Computed values

- cyclo[CH2CH2CH2CHCH]* → cyclo[CH2CH2CHCHCH]* + H* on Ir(111): r2SCAN+rVV10//rev-vdW-DF2 (remark: not checked against measurements) ΔrE for separately adsorbed species -0.29 eV
- (111) face of silicon capped with hydrogen atoms, reaction GaCl3(g) + H* → GaCl2* + HCl(g) (exchange with a surface group; the two bonds swap partners) at a surface Si atom, surface cell area 1.15 nm²: transition-state theory on ωB97M-V//r2SCAN+rVV10 with a CCSD(T) cluster correction (remark: not checked against measurements) log10 of the surface reaction rate constant in s⁻¹, starting from the adsorbed state, at 800 °C 5.8, log10 of the surface reaction rate constant in s⁻¹, starting from the adsorbed state, at 1000 °C 7.0
- α-cristobalite SiO2(101) slab terminated by 4.9 single Si–OH groups per nm² of surface, etch step (*O)3SiF + PF5(g) → (*O)2SiF2 + *OPF4 (PF5 breaking the Si-O back bond), 1.63 nm² supercell: transition-state theory on HSE06-D3(BJ)//r2SCAN+rVV10 (remark: r2SCAN+rVV10 missed its lab check on barriers) log base 10 of the number of barrier crossings per second per open site from the gas at 25 °C and 1 Torr -17.1, log base 10 of the number of barrier crossings per second per open site from the gas at 250 °C and 1 Torr -9.9, log base 10 of the number of barrier crossings per second per open site from the gas at 600 °C and 1 Torr -5.8, log10 k (k in s⁻¹, reaction from the adsorbed state, 25 °C) -10.4, log10 k (k in s⁻¹, reaction from the adsorbed state, 250 °C) -1.6, log10 k (k in s⁻¹, reaction from the adsorbed state, 600 °C) 3.1
- Σ19 (532)[-111] symmetric tilt grain boundary in CsCl-type RuAl: r²SCAN smallest distance between two Al atoms 2.63 Å, minimum Al-Ru internuclear distance 2.41 Å, smallest distance between two Ru atoms 2.51 Å
- the gas-phase dissociation RhCl(CO)2 → RhCl(CO) + CO: ωB97M-V//ωB97X-D3(BJ) (remark: not checked against measurements; a ground state's spin is unsure) bond dissociation energy (BDE) at 0 K 1.63 eV
- tetragonal RbAu4In2 (space group I4/mcm), r²SCAN geometry: GGA-PBEsol ballistic conductance per unit area across the (001) plane 0.522 ×10¹⁵ S/m², ballistic conductance per unit area across the (100) plane 0.301 ×10¹⁵ S/m², ballistic conductance per unit area across the (110) plane 0.290 ×10¹⁵ S/m², ballistic conductance per unit area across the (101) plane 0.436 ×10¹⁵ S/m², ballistic conductance per unit area across the (111) plane 0.404 ×10¹⁵ S/m²
- isolated system of one neutral calcium atom and one neutral arsenic atom, lowest state identified, spin-unrestricted SCF: scalar-relativistic r2SCAN 2M_S at R = 0.2 Å 1, 2M_S at R = 0.25 Å 1, 2M_S at R = 0.3 Å 1, 2M_S at R = 0.35 Å 1, 2M_S at R = 0.4 Å 1, 2M_S at R = 0.45 Å 3
- CH2-bridged OSG (SiCOH) with CH2 at 25% of the bridging sites (modeled as Si32C16O48H32), reaction Si-C + NH3 → Si-NH2 + H-C of one molecule with one Si-C bond, one bond chosen for product stability, 1.84 Å long, coordination 3 O + 1 C at the attacked Si and 2 H + 2 Si at the leaving C, angles to the bond at that C 106°, 111°, 117°: r2SCAN on r2SCAN+rVV10 geometries (remark: the same calculation in r2SCAN+rVV10 missed its lab check on reaction energies; the glass is a bond-switching model) ΔEr with respect to the isolated gas molecule and the empty glass host (exothermic if < 0) -0.46 eV
- the aqueous cleavage of the Al-O bond of Al(OH)2(H2O)-OAl(OH)2(H2O) (a cluster model of Al2O3) by acid hydrolysis with H3O⁺, 3 further explicit waters, etchant at 1 mol/L, hydrolysis: ωB97M-V/SMD//B3LYP-D4 (remark: this method missed its lab check; includes the metal's uptake of water; the metal may hold too few waters; forms with a further bridge, which can be much lower, were left out) Gibbs free energy of association of the separated reactants into the reactant complex at 25 °C -46.8 kJ/mol, Gibbs energy of the activated complex for aluminum–oxygen bond rupture minus that of the isolated reactants at 25 °C 8.1 kJ/mol, free energy of the product complex with respect to the isolated reactants at 25 °C -7.1 kJ/mol
- gaseous BCl(NMe2)2, name: chlorobis(dimethylamino)borane: ωB97M-V without VV10//ωB97X-D3(BJ) dipole moment μ 2.48 D
- Si3H8* ⟶ SiH3SiH2* + SiH3* dissociation on the mixed Ru/Si-terminated (110) facet of RuSi (CsCl type): harmonic transition-state theory on rev-vdW-DF2 (remark: this method missed its lab check on barriers; the barrier may be too low, as DFT didn't follow the whole path; it probably has a faster way to split) log10 γ at 300 °C, γ = reaction probability per gas-surface collision 0.0
- reaction Al(EtCp)(CH3)* → Al(CH3)* + (EtCp)* on Al/Ni-terminated NiAl(110): optB88-vdW//rev-vdW-DF2 (remark: this method puts whole depositions too far uphill) ΔrE for separately adsorbed species 0.15 eV
- Nb(110) with 3.3 Br/nm² on the terrace, etch step *NbBr + *Br → NbBr2(g) (the Nb is an adatom, and takes Br from the terrace), surface unit cell of 1.23 nm²: rev-vdW-DF2//r2SCAN+rVV10 (remark: not checked against measurements; the open-shell product is less sure) ΔEr for forming the separated products 5.40 eV, product desorption energy 5.50 eV
- amorphous Al2O3 with 7.2 OH/nm², GaCl3 adsorbed on a full inhibitor layer of (dimethylamino)trimethylsilane (bound by SiMe3(NMe2) + H* → SiC3H9* + C2H7N; 2.7 per nm²), lateral cell area 1.11 nm², under 10 Pa of gas: transition-state theory on r2SCAN+rVV10 (remark: not checked against measurements; one patch of a glass that a learned potential made; the slab has a lower form; with estimated vibrations) log10 of the equilibrium fractional coverage by the intact molecule at 250 °C, ignoring reactions -0.8
- InGaZnO4 in a low-density amorphous state at 5.24 g/cm³, Zn atom (bonded to 3 O; to 4 O without the defect; 1.62 Å from the defect) at an O vacancy (charge 0; the missing O was bonded to 1 Ga and 2 Zn; nearest metals Ga at 1.4 Å, Zn at 1.6 Å, Zn at 2.4 Å, Zn at 3.2 Å and In at 3.5 Å): r²SCAN (remark: such values missed their lab check; a learned potential made the glass) nuclear quadrupole coupling constant C_Q of ⁶⁷Zn -12.8 MHz, asymmetry ηQ of the quadrupole coupling tensor 0.20
- a-InGaZnO (In:Ga:Zn = 1:2:1), Ga atom (bonded to 4 O; 2.28 Å from the defect) at interstitial H (charge -1; as a hydroxyl; nearest metals Ga at 2.3 Å, In at 2.5 Å, Ga at 2.6 Å, In at 2.8 Å and Ga at 2.9 Å): HSE06 on r2SCAN geometries (remark: such values missed their lab check; a learned potential made the glass; it may ionize in a larger cell; metals trap two of the electrons, and in HSE06 such forms are almost never as stable as charge +1; includes a lasting rearrangement of the glass) ⁷¹Ga quadrupolar coupling constant C_Q -22.8 MHz